Computed values

* tetragonal NbRuCu(110) [I4mm, #107], 11.4 Å film: r2SCAN+D3(BJ)-ATM work function φ 4.62 eV
* cubic Sb4SiS8 [F-43m, #216]: r2SCAN threshold energy for strong absorption (10 per micrometer) 2.154 eV, reflectance at 589 nm 35.69 %, optical constant n at 589 nm 3.918, extinction coefficient κ (λ = 589 nm) 0.427, optical constant n at 193 nm 1.281, extinction coefficient κ (λ = 193 nm) 2.018
* monoclinic Zr2TiSn2Se10 [C2/m, #12], neutral Se vacancy (V_Se) (next to 1 Ti and 2 Zr), 30-atom cell: r2SCAN+D3(BJ) calculated width of the largest electronic gap close to EF 0.679 eV, calculated E_LUMO − E_HOMO 0.000 eV
* orthorhombic Ca2Pd2Cu [Fdd2, #43]: PBEsol lowest q = 0 optical phonon frequency ν_opt (minus sign if imaginary) 62.57 cm^-1
* orthorhombic KLiCu2Br4(001) [I222, #23], 4.2 Å film: HSE06 γ_surf 0.06 J/m^2
* monoclinic YCoF5 [C2/c, #15], neutral Co-on-Y antisite defect (Co_Y), 28-atom cell, from the pure elements: r2SCAN defect formation energy 9.26 eV
* monoclinic Ag2Sn2SiGeSe8 [C2, #5]: MACE-MPA-0 (machine-learned potential) (remark: doubtful: the cell and its end members may not have kept one structure) mixing energy relative to AgSnSiSe4 and AgSnGeSe4 in the I-4 structure 1.229 meV/atom
* tetragonal RbNa2TaSe4 [I-42m, #121], Br atom occupying a Se lattice site (Br_Se), 1 in 16: r2SCAN (remark: doubtful: it includes the strain energy of another functional's geometry) energy of substitution 0.51 eV